Calculated properties

crystal  system  functional  remark  result
low-density amorphous structure of InGaZnO4 at 5.24 grams per cubic centimetre  Zn atom (bonded to 4 O; 2.98 Å from the defect) at an O vacancy holding one H (charge +1; as H on metal; the missing O was bonded to 1 In, 1 Ga and 1 Zn; nearest metals Zn at 1.8 Å, In at 2.0 Å, Ga at 2.8 Å, Zn at 3.0 Å and Zn at 3.3 Å)  LAK on r2SCAN geometries  such values missed their lab check; a learned potential made the glass; the structure isn't a minimum in HSE06  ⁶⁷Zn NMR quadrupolar coupling parameter C_Q -18.9 MHz
a-In-Zn-O (cation ratio In:Zn = 1:3)  Zn atom (with a share of the trapped electrons; neighbours O at 2.01, 2.05 and 2.05 Å; nearest metal Zn at 2.45 Å; 4.82 Å from the defect) at interstitial H (charge -1; as a hydroxyl; nearest metals Zn at 2.3 Å, Zn at 2.5 Å, Zn at 2.6 Å, In at 2.7 Å and Zn at 3.0 Å)  LAK on r2SCAN geometries  such values missed their lab check; a learned potential made the glass; it may ionize in a larger cell; metals trap two of the electrons, and in HSE06 such forms are almost never as stable as charge +1  ⁶⁷Zn NMR quadrupolar coupling parameter C_Q -11.4 MHz; quadrupolar asymmetry parameter ηQ 0.34
amorphous In-Ga-Zn oxide (In:Ga:Zn = 3:1:1)  Zn atom (bonded to 4 O; 3.14 Å from the defect) at interstitial H (charge -1; as a hydroxyl; nearest metals In at 2.7 Å, In at 2.8 Å, In at 2.9 Å, Ga at 2.9 Å and Zn at 3.1 Å)  DFT (r2SCAN)  such values missed their lab check; a learned potential made the glass; it may ionize in a larger cell; metals trap two of the electrons, and in HSE06 such forms are almost never as stable as charge +1; includes a lasting rearrangement of the glass  ⁶⁷Zn NMR quadrupolar coupling parameter C_Q 31.0 MHz; quadrupolar asymmetry parameter ηQ 0.83
a-In-Zn-O (cation ratio In:Zn = 1:1)  Zn atom (bonded to 4 O; 3.53 Å from the defect) at an O vacancy (charge 0; the missing O was bonded to 2 In and 1 Zn; nearest metals Zn at 1.7 Å, In at 1.7 Å, In at 2.1 Å, In at 3.2 Å and In at 3.4 Å)  HSE06 on r2SCAN geometries  such values missed their lab check; a learned potential made the glass  ⁶⁷Zn NMR quadrupolar coupling parameter C_Q -29.7 MHz
amorphous In-Ga-Zn oxide (In:Ga:Zn = 2:1:2)  Zn atom (bonded to 6 O; to 5 O without the defect; 3.66 Å from the defect) at an O vacancy (charge 0; the missing O was bonded to 1 In and 2 Ga; nearest metals Ga at 1.2 Å, In at 1.9 Å, Ga at 2.1 Å, Ga at 3.3 Å and Zn at 3.4 Å)  DFT (r2SCAN)  such values missed their lab check; a learned potential made the glass; it may ionize in a larger cell  ⁶⁷Zn NMR quadrupolar coupling parameter C_Q 17.3 MHz; quadrupolar asymmetry parameter ηQ 0.79
amorphous InGaZnO_x (In/Ga/Zn molar ratio 5/1/6)  Zn atom (bonded to 3 O at 1.88 to 1.93 Å), defect-free, quenched sample 1  DFT (r2SCAN)  such values missed their lab check; a learned potential made the glass  ⁶⁷Zn NMR quadrupolar coupling parameter C_Q 51.1 MHz; quadrupolar asymmetry parameter ηQ 0.09
a-Ga-Zn-O (cation ratio Ga:Zn = 1:5)  Zn atom (neighbours O at 1.82, 1.89 and 1.89 Å; nearest metal Zn at 2.71 Å; 2.44 Å from the defect) at an O vacancy (charge +2; the missing O was bonded to 4 Zn; nearest metals Zn at 2.1 Å, Zn at 2.3 Å, Zn at 2.3 Å, Zn at 2.4 Å and Zn at 2.9 Å)  DFT (r2SCAN)  such values missed their lab check; a learned potential made the glass  ⁶⁷Zn NMR quadrupolar coupling parameter C_Q 57.4 MHz; quadrupolar asymmetry parameter ηQ 0.40
amorphous InGaZnO_x (In/Ga/Zn molar ratio 3/1/2)  Zn atom (bonded to 5 O; 3.76 Å from the defect) at an O vacancy holding one H (charge -1; as H on metal; the missing O was bonded to 2 In and 2 Zn; nearest metals In at 1.3 Å, In at 1.7 Å, In at 2.8 Å, Zn at 3.8 Å and Ga at 3.8 Å)  HSE06 on r2SCAN geometries  such values missed their lab check; a learned potential made the glass; metals trap two of the electrons, and in HSE06 such forms are almost never as stable as charge +1  ⁶⁷Zn NMR quadrupolar coupling parameter C_Q 9.5 MHz
amorphous InGaZnO_x (In/Ga/Zn molar ratio 1/1/4)  Zn atom (bonded to 4 O; to 5 O without the defect; 3.18 Å from the defect) at an O vacancy holding two H (charge 0; as two H on metals; the missing O was bonded to 2 Ga and 1 Zn; nearest metals Zn at 1.9 Å, Ga at 1.9 Å, Ga at 2.1 Å, Ga at 3.0 Å and Ga at 3.1 Å)  DFT (r2SCAN)  such values missed their lab check; a learned potential made the glass; includes a lasting rearrangement of the glass  ⁶⁷Zn NMR quadrupolar coupling parameter C_Q -11.2 MHz; quadrupolar asymmetry parameter ηQ 0.25
amorphous InGaZnO_x (In/Ga/Zn molar ratio 1/3/2)  Zn atom (bonded to 6 O at 2.02 to 2.33 Å), defect-free, quenched sample 2  HSE06 on r2SCAN geometries  such values missed their lab check; a learned potential made the glass  ⁶⁷Zn NMR quadrupolar coupling parameter C_Q 11.2 MHz
amorphous InGaZnO_x (In/Ga/Zn molar ratio 2/1/1)  Zn atom (bonded to 4 O at 1.92 to 2.02 Å), defect-free, quenched sample 1  r2SCAN with semicore states  such values missed their lab check; a learned potential made the glass  ⁶⁷Zn NMR quadrupolar coupling parameter C_Q -13.5 MHz
amorphous InGaZnO_x (In/Ga/Zn molar ratio 1/1/2)  Zn atom (bonded to 4 O; 3.13 Å from the defect) at an O vacancy (charge +2; the missing O was bonded to 2 In and 2 Zn; nearest metals Zn at 1.7 Å, In at 2.6 Å, Ga at 3.0 Å, Zn at 3.1 Å and Zn at 3.2 Å)  DFT (r2SCAN)  such values missed their lab check; a learned potential made the glass; includes a lasting rearrangement of the glass  ⁶⁷Zn NMR quadrupolar coupling parameter C_Q 23.0 MHz; quadrupolar asymmetry parameter ηQ 0.76
a-In-Zn-O (cation ratio In:Zn = 1:2)  Zn atom (bonded to 4 O at 1.89 to 2.01 Å), defect-free, quenched sample 2  LAK on r2SCAN geometries  such values missed their lab check; a learned potential made the glass  ⁶⁷Zn NMR quadrupolar coupling parameter C_Q 20.5 MHz